First-principles data

amorphous SiO2 with 2.1 OSiMe3 and 2.1 OH per nm², O atom (in O4Ru; bonded to Ru; one of 2 alike) of reacted RuO4 (turned into CH3O4Ru (with CH3 from the slab, on Si)), coverage 0.69 per nm² by r²SCAN ΔSCF on r²SCAN+rVV10 geometries (remark: its lab check passed, but had no case like this; one small patch, and a learned potential made the glass; the surface is metastable, as it has a lower form; other products may be lower) → core-level O 1s binding energy (from the vacuum level of the adsorbate-free surface, calibrated to one measured line) 536.50 eV, core-level O 1s binding-energy shift (relative to the substrate's own line) -1.08 eV, initial-state part of the O 1s shift (relative to the substrate's own line) 0.70 eV, final-state (screening) part of the O 1s shift (relative to the substrate's own line) -1.78 eV